First-principles data

| Crystal | Space group | System | Functional | Remark | Result |
|---|---|---|---|---|---|
| Ba2CaSnSe4 | P2/m | In substituting for Sn, 1 in 4 | PBEsol | - | net spin moment of the cell 0.957 μB; largest spin moment on one atom 0.287 μB |
| CsRbAg2HfSe4 | P2 | neutral Hf vacancy, 36-atom cell | r2SCAN+D3(BJ) | - | net spin moment of the cell 2 μB; largest spin moment on one atom 0.320 μB |
| SrAl4O7 | No. 15 | Na at the Al position (site 1 of 2), 1 in 8 | r²SCAN | - | net spin moment of the cell 2 μB; largest spin moment on one atom 0.672 μB |
| Mg2GeO4 | No. 70 | neutral missing Mg atom, 28-atom cell | PBEsol+D3(BJ) | - | net spin moment of the cell 2 μB; largest spin moment on one atom 0.233 μB |
| RbKAgP | No. 11 | neutral missing K atom, 32-atom cell | AM05 | doubtful: the moment doesn't fit the electron count, so bands are partly filled on this k-mesh | net spin moment of the cell 0.740 μB; largest spin moment on one atom 0.185 μB |
| Rb2MnSe2 | No. 72 | Na at the Rb position, 1 in 12 | BEEF-vdW | not the ground state | net spin moment of the cell 30 μB; largest spin moment on one atom 4.285 μB |
| Ni3AuC | No. 221 | N at the C position, 1 in 7 | HSE06 | - | net spin moment of the cell 10.93 μB; largest spin moment on one atom 0.818 μB |
| B-Ta2O5 | C2/c | In substituting for Ta, 1 in 8 | PBEsol | - | net spin moment of the cell 2 μB; largest spin moment on one atom 0.596 μB |
| CaMnP2O7 | P-1 | N substituting for O (site 7 of 7), 1 in 28 | LDA | - | net spin moment of the cell 19 μB; largest spin moment on one atom 4.818 μB |
| CrPO4F | No. 15 | neutral interstitial P, 28-atom cell | AK13 | - | net spin moment of the cell 13 μB; largest spin moment on one atom 3.796 μB |
| SbFeO2F2 | No. 15 | Se at the O position, 1 in 12 | PBEsol | - | net spin moment of the cell 0.000 μB; largest spin moment on one atom 3.858 μB |
| Pb2TiSnO6 | R3 | Al substituting for Pb (site 2 of 2), 1 in 8 | r2SCAN+rVV10 | - | net spin moment of the cell 1 μB; largest spin moment on one atom 0.235 μB |
| chalcopyrite CuBSe2 | - | Pd at the Cu position, 25% Pd | LMBJ | - | net spin moment of the cell 1 μB; largest spin moment on one atom 0.492 μB |
| ScAlO3 perovskite | Pnma | Mn substituting for Sc, 1 in 8 | PBEsol | doubtful: the cell isn't fully relaxed | net spin moment of the cell 4 μB; largest spin moment on one atom 3.337 μB |
| ordered Cd0.25Zn0.75S | No. 115 | As at the S position (next to 2 Cd and 2 Zn), 12.5% As | PBEsol | doubtful | net spin moment of the cell 0.337 μB; largest spin moment on one atom 0.097 μB |
| RbSO4F | P-1 | P substituting for O (site 4 of 4), 1 in 16 | optPBE-vdW | - | net spin moment of the cell 1 μB; largest spin moment on one atom 0.391 μB |
| Ag3TaSe2Te2 | No. 35 | neutral missing Ta atom, 32-atom cell | LDA | doubtful: the moment doesn't fit the electron count, so bands are partly filled on this k-mesh | net spin moment of the cell 1.44 μB; largest spin moment on one atom 0.181 μB |
| Ni3Sn-type Ni3In | - | Rh at the In position, 1 in 6 | r²SCAN | doubtful | net spin moment of the cell 7.364 μB |
| Lu3TaO7 | No. 20 | Ti at the Lu position (7-fold site), 1 in 12 | r2SCAN+rVV10 | - | net spin moment of the cell 1 μB; largest spin moment on one atom 0.691 μB |
| ScTeI | No. 156 | neutral Te-on-I antisite defect, 27-atom cell | vdW-DF-C09 | doubtful | net spin moment of the cell 0.002 μB; largest spin moment on one atom 0.001 μB |
| δ-GaSe | No. 186 | Al at the Se position (site 3 of 4), 1 in 24 | N12 | doubtful: the moment doesn't fit the electron count, so bands are partly filled on this k-mesh | net spin moment of the cell 0.764 μB; largest spin moment on one atom 0.066 μB |
| Y3Sc4InN8 | No. 115 | neutral missing Sc atom (site 1 of 3), 32-atom cell | LDA | doubtful: the moment doesn't fit the electron count, so bands are partly filled on this k-mesh | net spin moment of the cell 0.518 μB; largest spin moment on one atom 0.047 μB |
| titanite-type CaGe2O5 | No. 15 | K at the Ca position, 1 in 4 | LDA | - | net spin moment of the cell 1 μB; largest spin moment on one atom 0.705 μB |
| ordered Mg0.2Zn0.8O | No. 160 | N at the O position (site 4 of 5), 20% N | MS2 | doubtful | net spin moment of the cell 0.477 μB; largest spin moment on one atom 0.321 μB |
| Mg3Pt12Bi | No. 123 | Ni at the Pt position (site 3 of 5), 1 in 24 | r2SCAN+rVV10 | doubtful | net spin moment of the cell 1.76 μB |
| 2H-MoSe2 | No. 194 | vanadium at the Mo position, 12.5% V | LDA | doubtful | net spin moment of the cell 0.009 μB; largest spin moment on one atom 0.002 μB |
| ZnSnSb2 | No. 122 | Mn at the Sn position, 25% Mn | PBEsol+SOC | doubtful: the moment doesn't fit the electron count, so bands are partly filled on this k-mesh | net spin moment of the cell 3.618 μB; largest spin moment on one atom 3.739 μB; largest orbital moment on one atom, in size 0.032 μB |
| stannite Ag2CdGeSe4 | I-42m | Ni substituting for Ag, 1 in 10 | r2SCAN+rVV10 | - | net spin moment of the cell 1.074 μB; largest spin moment on one atom 0.890 μB |
| ordered AgAlSe1.5Te0.5 | No. 5 | Co at the Al position, 25% Co | PBEsol | - | net spin moment of the cell 2.031 μB; largest spin moment on one atom 1.631 μB |
| alpha-B | No. 166 | Be on a lattice site (6-fold site), 8.33% Be | WC | doubtful: the moment doesn't fit the electron count, so bands are partly filled on this k-mesh | net spin moment of the cell 0.587 μB; largest spin moment on one atom 0.100 μB |
| tetragonal WO3 | No. 130 | Pt at the W position, 1 in 8 | AM05 | - | net spin moment of the cell 2 μB; largest spin moment on one atom 0.631 μB |
| BaYAgS2Se | No. 63 | Sb at the Se position, 1 in 6 | vdW-DF2 | doubtful: the moment doesn't fit the electron count, so bands are partly filled on this k-mesh | net spin moment of the cell 0.709 μB; largest spin moment on one atom 0.287 μB |